Calculated properties

With r2SCAN meta-GGA, we obtain for tetragonal silver orthosilicate (I-4m2, No. 119) a density of 5.02 g/cm3, a formation energy with respect to competing phases of 98 meV atom⁻¹ and an atomization energy per atom of 4.07 eV/atom. Calculations on tetragonal lithium calcium silicate (I-42m, No. 121) with r2SCAN meta-GGA yield a density of 2.97 g/cm3, a formation energy with respect to competing phases of -19 meV atom⁻¹ and an atomization energy per atom of 5.57 eV/atom.